Simulation summary

crystal  case  method  remark  computed centroid of the As p-derived gap state above the VBM [eV]  computed As p gap-state band bottom, measured from the valence-band maximum [eV]  computed upper bound of the As p-derived gap state, referenced to the valence band edge [eV]  occupation of the in-gap As p state [%]  As p gap level, fraction on As [%]
GaN (P63mc) at a doping level of 2.7×10²¹ cm⁻³ (6.25% substitution of N by As)  periodically repeated neutral dopants, lattice constants fixed at the undoped r2SCAN values, no SOC  HSE06 on r²SCAN geometries  not checked against measurements; the valence band edge is ill-defined  0.10  -0.02  0.19  100  29